First-principles data

Compound	Space group	Method	Remark	Energy of mixing from MnCoSb4 and MnCoBi4 in the P2/m structure [meV/atom]
MnCoBiSb3	Pm	PBE	doubtful: the cell and its end members may not have kept one structure	5.296
MnCoBi$_2$Sb$_2$	Pm, No. 6	PBEsol	doubtful: it includes the strain energy of another functional's geometry	4.154